Simulation summary

We ran HSE06 on r2SCAN geometries on a Zn atom (bonded to 4 O; to 5 O without the defect; 2.46 Å from the defect) at an O vacancy holding two H (charge +2; as one H on metal and a hydroxyl; the missing O was bonded to 1 In, 1 Ga and 1 Zn; nearest metals Ga at 1.8 Å, In at 2.4 Å, Zn at 2.5 Å, Zn at 3.0 Å and Ga at 3.6 Å) in amorphous-phase InGaZnO4 (remark: such values missed their lab check; a learned potential made the glass) and found that its QCC C_Q for Zn-67 is 17.1 MHz.